With ωB97X-D3(BJ), we obtain for the activated complex in the gas-phase protolytic reaction TiBr4 + HN(CH3)2 → Ti(N(CH3)2)Br3 + HBr (on the singlet potential energy surface) a magnitude of the imaginary frequency of 778 cm-1 and a total Hirshfeld charge on the first reactant's atoms of -0.20 e.

With HSE06 on r²SCAN geometries, we obtain for an O atom (neighbours Zn at 2.04 Å (which has 4 O), In at 2.17 Å (5 O), In at 2.24 Å (5 O), In at 2.26 Å (5 O); 2.33 Å from the defect) at interstitial H (charge 0; as H on metal; nearest metals In at 2.0 Å, In at 2.2 Å, Ga at 2.3 Å, In at 2.5 Å and In at 3.3 Å) in amorphous 4:2:3 indium-gallium-zinc oxide (remark: a learned potential made the glass; this form is never the stable one in HSE06) an isotropic ¹⁷O hyperfine coupling of -30.5 MHz, a principal ¹⁷O hyperfine value (smallest in size) of -12.5 MHz, a principal ¹⁷O hyperfine value (middle in size) of -12.7 MHz and a principal ¹⁷O hyperfine value (largest in size) of -66.3 MHz.

With LDA, we obtain for rutile TiO2 with 2 Ga for Ti and 1 W for Ti in 8 formula units (lowest arrangement found, stress-free, space group C2/m, the ideal rutile cell's axes a ≤ b) (remark: the same calculation in r2SCAN+rVV10 missed its lab check; functionals disagree on whether it's polar; its symmetry isn't settled; undoped rutile TiO2 comes out much too soft) a soft-mode frequency along a of 8 cm-1, a soft-mode frequency along b of 8 cm-1, a soft-mode frequency along c of 129 cm-1, a soft-mode share of the ionic permittivity along a of 0.92, a soft-mode share of the ionic permittivity along b of 0.92 and a soft-mode share of the ionic permittivity along c of 0.29.

Calculations on the gas-phase reaction SiCl3(CH2CH2CH3) + Si(CH3)(OSiH3)3 → SiCl2(CH3)(CH2CH2CH3) + SiCl(OSiH3)3 (second reactant: a molecular model of a methyl; surface modeled: a low-k organosilicate) with ωB97M-V//ωB97X-D3(BJ) (remark: not checked against measurements) yield an activation enthalpy at 298 K (from separated reactants, singlet path) of 262.8 kJ/mol.

Calculations on the elementary step CHNH* + * → CNH* + H* on Mo(111) with optB88-vdW//rev-vdW-DF2 (remark: not checked against measurements) yield a reaction energy (each species adsorbed separately) of -0.41 eV.

With ωB97X-D3(BJ), we obtain for the gas-phase reaction NiCl2 + N2H4 → Ni(NH2NH)Cl + HCl a Ni-Cl distance (reacting bond in the first reactant) of 2.07 Å, a Ni-Cl Mayer bond order (reacting bond in the first reactant) of 1.15, a Hirshfeld charge on the Ni in the first reactant of 0.41 e, a H-N distance (reacting bond in the second reactant) of 1.02 Å and a H-N Mayer bond order (reacting bond in the second reactant) of 0.99.

Calculations on the reaction Al* + F* + HCOOH(g) → Al(HCOO)* + HF(g) at a top Al atom (originally bonded to 2 O and 2 F) on amorphous Al2O3 (7.2 F nm⁻²) (in-plane supercell area: 1.11 nm2) with r²SCAN+rVV10 (remark: not checked against measurements; one patch of a glass that a learned potential made; the surface is metastable, as it has a lower form) yield a reaction energy of the ligand's uptake of -0.26 eV.

With PBEsol + transition-state theory with r²SCAN vibrations, we obtain for the Si vacancy on Ca/Si-terminated CrB-type CaSi(001) (ideal cut) (remark: the same calculation in r2SCAN missed its lab check on pure metals' adatoms; may not be converged with the cell's size; this ideal face wouldn't be stable in equilibrium) a log10 of the defect's own diffusion coefficient in cm²/s at 300 °C (along [100]) of -14.4.

With r2SCAN, we obtain for C_i migration in cubic trinickel silicide (space group Pm-3m) (rate-limiting transition state for 3D diffusion, C adjacent to 4 Ni) a Bader charge of C of -0.93 e and a Bader volume of C of 8.1 Å³.

Calculations on Cl replacing O in the TiN(001) / a-HfO2 / TiN(001) stack with 5.2 O atoms per nm² in excess (d = 2.3 Å from the electrode's outermost plane, interface 1, 1 Hf + 1 Ti coordination, 8.6×10¹³ cm^-2) with LAK (remark: one site in one model) yield a number of Bader electrons that the electrode gains from the defect of 0.36 and a Bader charge of the Cl atom of -0.72 e.

Calculations on an interstitial O2 molecule in amorphous In-Ga-Zn oxide (In:Ga:Zn = 3:1:2) (at the edge of a void, where it stays an S = 1 O2 molecule at net charge 0, neither O attached to a metal atom) with r2SCAN (remark: a learned potential made the glass; not checked against measurements, and a related check on crystals missed; one site in one model; includes a lasting rearrangement of the glass) yield a transition level below conduction band (0/-2) of 0.01 eV and a transition level below conduction band (-1/-2) of 0.10 eV.

Calculations on PhSH adsorbed on α-cristobalite SiO2(101) with 4.9 single silanols per nm² (associative (non-dissociative) adsorption at 0.61 nm⁻²) with RPBE-D3//r²SCAN+rVV10 (remark: the same calculation in r2SCAN+rVV10 missed its lab check) yield an adsorption energy (negative if bound) of -0.67 eV.

Calculations on the aqueous species MoF2(OH)3(H2O)⁻ (distorted octahedral, triplet) with ωB97M-V/SMD//B3LYP-D4 with no outer waters yield a HOMO energy of -7.825 eV, a LUMO energy (may be a diffuse state) of 0.728 eV, a continuum solvation energy of -318.3 kJ/mol and a dipole moment (about the center of mass) of 6.40 D.

Calculations on the gas-phase dissociative ionization e⁻ + HfCl(NMe2)3 → HfCl(NMe2)2 + NMe2⁺ + 2 e⁻ with B2GP-PLYP-D3(BJ)//ωB97X-D3(BJ) (remark: not checked against measurements; a ground state's spin is unsure; the ion is taken intact, though it has a lower isomer) yield a thermochemical threshold energy at 0 K of 13.11 eV.

With r²SCAN (VASP), we obtain for Ge on Si's site at the I3 (T2) stacking fault on (0001) in Si (space group P63/mmc) (charge 0) (remark: not checked against measurements) a segregation energy (on the site nearest the fault plane, negative if bound) of -0.005 eV.

With HSE06-D3(BJ)//r²SCAN+rVV10, we obtain for the etch step HBr(g) → Br (on 2 Zn) + H (on 1 O) (HBr splitting its H-Br bond, starting over Ga and O) on bare amorphous InGaZnO4 (1.16 nm² cell) (remark: not checked against measurements; one patch of a glass that a learned potential made) a reaction energy (from the separated reactants to the product) of -2.88 eV.

With LAK with a full core hole on r²SCAN geometries, we obtain for an O atom (neighbours Zn at 1.94 Å (which has 5 O), In at 2.10 Å (6 O), In at 2.19 Å (6 O), In at 2.27 Å (6 O)) in amorphous In-Ga-Zn oxide (In:Ga:Zn = 4:1:1) (defect-free, quenched sample 4, 1 eV broadening, energy scale calibrated to ZnO's measured peak) (remark: such values missed their lab check; a learned potential made the glass) an onset of the O K-edge absorption (where the cross-section reaches 0.25 Mb) of 531.97 eV, a centroid of the O K-edge absorption (over 528 to 548 eV) of 538.43 eV, a peak energy of the O K-edge absorption (1st of 2 peaks) of 533.8 eV and a peak energy of the O K-edge absorption (2nd of 2 peaks) of 538.5 eV.

With PBEsol, we obtain for randomly placed P atoms on Si sites in MoSi2 (space group I4/mmm) (5.8 per 100 lattice sites, or 9% of the Si sites) a density of states at the Fermi level of 0.18 states/(eV atom).

With rev-vdW-DF2, we obtain for the reaction Co(CH3CH(CH2)CH3)Cl* → Co(CH3C(CH2)CH3)Cl* + H* on Al/Co-terminated CoAl(110) (remark: this method missed its lab check; the program warned about an electronic state; the barrier may be too low, as DFT didn't follow the whole path; the saddle is mainly another motion than the bond's breaking) an activation barrier from the adsorbed reactant of 0.29 eV.

Calculations on an ordered monolayer of the alcohol C8H18O (R-OH → RO* + ½ H2, R = octyl) on clean Cu(111) single-crystal surface (surface density 5.21 molecules per nm², 2 in each cell) with optB88-vdW on rev-vdW-DF2 geometries (remark: not checked against measurements) yield a reaction energy per molecule (from the uncoated surface and the gas, negative if favourable) of -1.07 eV.

With CCSD(T)//ωB97X-D3(BJ), we obtain for the reaction TeF5(g) + e⁻ → TeF4⁺(g) + F(g) + 2e⁻ (remark: not checked against measurements) a thermochemical threshold energy at 0 K of 13.94 eV.

Calculations on V_O near the a-Al2O3/β-Ga2O3(-201) interface (1.1 Å into the β-Ga2O3 from interface 1) with HSE06 (remark: one site in one model; shallow levels aren't counted) yield a stable charge with the Fermi level at the VBM of β-Ga2O3 of 2 e and a stable charge with the Fermi level at the CBM of β-Ga2O3 of 0.00 e.

With scalar-relativistic r²SCAN, we obtain for an isolated neutral H–As atom pair (lowest electronic state obtained, classical binary collision, repulsive part of the potential only, arsenic on hydrogen at rest, incident energy in the lab frame) (remark: not checked against measurements) a nuclear stopping cross section (at 7533 eV) of 174 eV Å², a nuclear stopping cross section (at 22598 eV) of 226 eV Å², a nuclear stopping cross section (at 75327 eV) of 267 eV Å² and a nuclear stopping cross section (at 225981 eV) of 253 eV Å².

Calculations on an O atom (neighbours In at 2.07 Å (which has 6 O), In at 2.09 Å (6 O), In at 2.11 Å (6 O)) in amorphous 2:1:1 indium-gallium-zinc oxide (quenched structure 3, no defects, broadening of 1 eV, energy axis shifted so the ZnO peak matches experiment) with LAK with a full core hole on r²SCAN geometries (remark: not checked against measurements; a learned potential made the glass) yield a peak cross-section of the O K-edge absorption (1st of 2 peaks) of 0.92 Mb and a peak cross-section of the O K-edge absorption (2nd of 2 peaks) of 0.76 Mb.

With PBE0-D3(BJ)/SMD//B3LYP-D4 with 12 explicit outer waters, we obtain for the aqueous equilibrium [In(H2O)6]³⁺ + CH4N2O ⇌ [In(CH4N2O)(H2O)5]³⁺ + H2O (ligand, in any protonation state: urea) (remark: the same calculation in ωB97M-V/SMD missed its lab check; the method's mean absolute error on like measurements is 2.2 log units) a log10 of the binding constant at 25 °C of 0.8.

With PBEsol, we obtain for a Ge dopant on a Pt site in orthorhombic platinum silicide (space group Pnma) (remark: not checked against measurements; the crystal distorts easily, so it may depend on the cell) a formation energy relative to that of Ge's most stable site (extreme Pt-rich limit, where a native defect costs no energy) of 2.93 eV, a formation energy relative to that of Ge's most stable site (extreme Si-rich limit, where a native defect costs no energy) of 1.01 eV and a formation energy relative to that of Ge's most stable site (chemical potentials midway between their two extremes) of 1.97 eV.

With rev-vdW-DF2, we obtain for the CH2CHCH2 adlayer on the Si-terminated CoSi2(111) surface (periodic surface cell of 1.12 square nanometres) (remark: not checked against measurements) a mean formation energy per adsorbate (0.9 per nm², against CH4(g) and H2(g)) of 2.45 eV, a mean formation energy per adsorbate (1.8 per nm², against CH4(g) and H2(g)) of 2.48 eV, a mean formation energy per adsorbate (2.7 per nm², against CH4(g) and H2(g)) of 2.56 eV and a mean formation energy per adsorbate (3.6 per nm², against CH4(g) and H2(g)) of 2.63 eV.

Calculations on gaseous RuMeF (name: fluoro(methyl)ruthenium) with CCSD(T)//ωB97X-D3(BJ) (remark: not checked against measurements; a structure keeps a stray imaginary mode) yield an adiabatic electron affinity of 1.84 eV and an anion vertical detachment energy of 1.88 eV.

With transition-state theory on rev-vdW-DF2 on r²SCAN+rVV10 geometries, we obtain for one H2O molecule in amorphous SiBCN with 8 at.% H (Si28B24N54C8H10 model) (remark: not checked against measurements; the glass is a bond-switching model; may hold only below about 10^-3 Pa; for the intact gas, which may also react with the glass; may be too low, as a cell with no path isn't counted; uncertain by an order of magnitude or more; a real film may be far more permeable; in some cells what the saddle joins is unconfirmed, or the barrier is only a lower bound for its path, or a lower path may be missing, or the gas only turns or shifts at the saddle) a log10 of the permeability in mol/(m s Pa) (dilute gas, 25 °C, median over 4 cells) of -23.7.

With r²SCAN+rVV10, we obtain for polar orthorhombic (Pca21) ZrO2 with Gd on 6.25% of the cation sites and compensating vacancies on 1.56% of the O sites ((001) film, +3% biaxial strain, Zr30Gd2O63 SQS cell, homogeneous polarization switching with polar and spacer layers interchanged) (remark: 4f levels left out) a volume per cation site (at the transition state) of 35.98 Å³ and a computed band gap (at the transition state) of 3.99 eV.

With r²SCAN+rVV10//rev-vdW-DF2, we obtain for SiIN(CH3)2(ads) → SiN(CH3)2(ads) + I(ads) on Si-terminated TaSi2(10-12) (remark: not checked against measurements; the surface itself rearranges) a reaction energy (each species adsorbed separately) of -0.36 eV.

With transition-state theory on rev-vdW-DF2//r²SCAN+rVV10, we obtain for the reaction Ru(tmm)(CO)3 → Ru(tmm)(CO)2* + CO* (Ru(tmm)(CO)3 = tricarbonyl(trimethylenemethane)ruthenium) at a full inhibitor layer of butylphosphonic acid (bound by BuPO3H2 → PC4H10O3* + ½ H2; 5.4 per nm²) on bare W(110) (1.48 nm² cell, gas at 10 Pa) (remark: not checked against measurements; from a constrained structure, not a true saddle; the final products' energy is unknown; the inhibitors move aside, over an unknown barrier; with estimated vibrations) a log10 of the net rate per site in s⁻¹, ignoring competing reactions (150 °C) of -100.5, a log10 of the net rate per site in s⁻¹, ignoring competing reactions (250 °C) of -81.9 and a log10 of the net rate per site in s⁻¹, ignoring competing reactions (350 °C) of -69.3.